First-principles data

| Compound | Symmetry | System | Theory | Result |
|---|---|---|---|---|
| ZrTiSn2S8 | - | freestanding sheet, ε_biax = +3% in plane | HSEsol | computed bandgap energy 1.67 eV |
| tetragonal ZrTi2N2O | I4mm, tetragonal | - | MACE-MPA-0 (machine-learned potential) | formation energy -1.95 eV/atom |